DFT results

formula	symmetry	system	theory	remark	result	observed
tetragonal Cu2FePt9	#123	-	SOGGA	-	density of states within about 0.4 eV of the Fermi energy 0.897 states/eV per atom; spin polarisation near the Fermi level -11.59 %; maximum site-projected spin moment 3.155 μ_B	-
C6H12AgN2O8	P-1	at 8 GPa	HSE06+D3(BJ)	doubtful: the average over energy may be far from the value at the Fermi level itself, and can even change the other way	density of states within about 0.4 eV of the Fermi energy 0.093 states/eV per atom	-
monoclinic Bi3La6PSe2	#12	-	AM05	-	density of states within about 0.4 eV of the Fermi energy 0.403 states/eV per atom	-
triclinic Se6SnTe2Zr3	#1	pressure: 1 GPa	r2SCAN+D3(BJ)	-	density of states within about 0.4 eV of the Fermi energy 0.198 states/eV per atom	-
orthorhombic AlSe3Ti	#62	-	SOGGA	-	density of states within about 0.4 eV of the Fermi energy 0.562 states/eV per atom; spin polarisation near the Fermi level 81.69 %; maximum site-projected spin moment 0.852 μ_B	-
Cd2N	Pbcn	-	r²SCAN	-	density of states within about 0.4 eV of the Fermi energy 0.341 states/eV per atom	-
monoclinic FeRu5Sn6	#12	-	r²SCAN	-	density of states within about 0.4 eV of the Fermi energy 0.599 states/eV per atom; spin polarisation near the Fermi level -29.93 %; isotropic shear modulus μ (Hill approximation) 62.81 GPa; E_Hill 164.6 GPa; maximum site-projected spin moment 2.997 μ_B; Poisson's ratio (Voigt–Reuss–Hill average) 0.310	-
tetragonal HfNb2Ru6Ta3	#99	-	PBEsol	-	density of states within about 0.4 eV of the Fermi energy 0.857 states/eV per atom; isotropic shear modulus μ (Hill approximation) 81.98 GPa; E_Hill 221.4 GPa; elastic tensor component C11 385.1 GPa; elastic tensor component C12 160.3 GPa; elastic tensor component C13 200.8 GPa	-
hexagonal LuNaTe2	#187	-	PBEsol	-	density of states within about 0.4 eV of the Fermi energy 0.397 states/eV per atom; ΔE vs. P63/mmc order 238.1 meV atom⁻¹	-
OsGaO4	P21/c	-0.5% biaxial strain in the (100) plane	r²SCAN	-	density of states within about 0.4 eV of the Fermi energy 0.523 states/eV per atom; strain energy per atom 0.785 meV atom⁻¹; average in-plane stress (σxx + σyy)/2 (tensile > 0) -2.207 GPa	-
tetragonal MnPd	#123	-	MS2	doubtful: the run may have ended in a false, metastable or unconverged electronic or spin state	density of states within about 0.4 eV of the Fermi energy 0.377 states/eV per atom; maximum site-projected spin moment 3.966 μ_B	MnPd (CuAuI type, P4/mmm): ordered moment 4.4 μB (for Mn, 298 K, neutron diffraction)
tetragonal Ir4La2NOSi4	#123	-	WC	-	density of states within about 0.4 eV of the Fermi energy 0.354 states/eV per atom	-